## a-SiO$_{2}$ (4.1 OH/nm²), reaction O-H* + Ru(tmm)(CO)3 → O-Ru(CO)3(tmm·H)* (Ru(tmm)(CO)3 = tricarbonyl(trimethylenemethane)ruthenium) at a full inhibitor layer of 2,2,6,6-tetramethyl-3,5-heptanedione (enol) (bound by Hthd + OH* → C11H19O2* + H2O; 1.4 per nm²), slab cell with a surface area of 1.45 nm²
ωB97M-V//r²SCAN+rVV10 results
remark: not checked against measurements; one patch of a glass that a learned potential made; the reference layer relaxed to a lower form; the slab has a lower form
reaction energy from the separated reactants to the adsorbed products: 0.35 eV

## bare molybdenum(110), reaction Mo(CO)6 → Mo(CO)5* + CO* at a full inhibitor layer of benzotriazole (bound by benzotriazole → C6H5N3*; 2.0 per nm²), slab cell with a surface area of 1.54 nm²
optB88-vdW//r²SCAN+rVV10 results
remark: not checked against measurements; the inhibitors move aside, over an unknown barrier
reaction energy from the separated reactants to the adsorbed products: -1.65 eV